compound, symmetry, method, result
MgSc3N3, Pm-3m, GGA-PBE, density ρ 3.70 g/cc; decomposition energy (negative if stable) 415 meV per atom; cohesive energy 5.46 eV/atom; electronic density of states at the Fermi level N(E_F) 0.09 per eV per atom
LaCrIrO6, P312, r²SCAN, formation energy per atom -2.1 eV/atom
Sr2Ca2NiO5, C2/m, r2SCAN+U, maximum magnetic moment on an individual atom 1.72 μB; μ_0M 0.17 T; min(E_non-FM) − E_FM 0.0 meV per magnetic atom
monoclinic BaIr₂Se₄, "P2₁/m, monoclinic", r²SCAN, average volume per atom 26 Å3/atom